SrOs3PtSb12 [R-3] by r2SCAN meta-GGA -> modulus of elasticity in shear 68 GPa, elastic modulus 169 GPa
LaRuSn3 [Pm-3n] by r2SCAN meta-GGA -> magnetic moment per atom 0.00 Bohr magnetons per atom
omeiite (OsAs2) [Pnnm], temperature: 300, bands: hse06, carriers: electrons, doping: 19 by phonons at Γ and the response to a field (r2SCAN) -> ε_s (AMSET input) 29.6, effective energy of the polar optical phonons 32 meV
Sn₄GePI [Fdd2] by r2SCANh -> magnetic moment per atom 0.00 Bohr magnetons per atom
orthorhombic Ba2SiO4 [Pnma] by r2SCAN0 -> calculated energy gap 7.55 eV
Al₄Na₁₁KF₂₄(011) slab [P1] by r2SCAN meta-GGA (remark: perhaps lowered by a distortion) -> surface energy per unit area 0.52 J m-2
K5Cu7O6 [Immm] by HSE06 hybrid DFT -> magnetic moment per atom 0.00 Bohr magnetons per atom
GeSb2Te4 [R3m], (11-20) surface by r2SCAN+rVV10 -> surface energy per unit area 0.50 J m-2
SnCu₃P₇ [P2₁/m], temperature: 300 by r2SCAN meta-GGA -> κ_L along c at room temperature (r2SCAN-BTE) 2.66 W/(m·K)
delafossite CuRhO2 [R-3m], (01-12) surface by r2SCAN meta-GGA -> ionization potential (IP) 4.79 eV
GaZrNbO6 [I-4] by r2SCAN meta-GGA -> incompressibility 184 GPa
Bi2SnS4 [Pnma] by r2SCAN meta-GGA -> density 6.05 g/cm³, energy relative to the most stable decomposition products 22 meV/atom, E_coh per atom 3.23 eV/atom
Al₃GaSb₄ [P4̄3m] by r2SCAN+rVV10 -> r2SCAN-BTE phonon thermal conductivity at room temperature, maximised over all directions 41.42 W/(m·K)
SnMgTe₂ [P4/mmm] by r2SCAN+rVV10 -> E_form -0.60 eV/atom
Mn₅HgTl₂Rb₂Te₈ [P2₁2₁2] by r2SCAN+rVV10 -> cell volume per atom 31.9 A^3/atom
gallium monophosphide [P4₂/mnm] by r2SCAN meta-GGA -> density 3.91 g/cm³, energy relative to the most stable decomposition products 91 meV/atom, E_coh per atom 3.55 eV/atom; vs experimental value: GaP (F-43m): cohesive energy = 3.7 eV per atom; GaP (zinc blende, F-43m): density = 4.138 g/cm³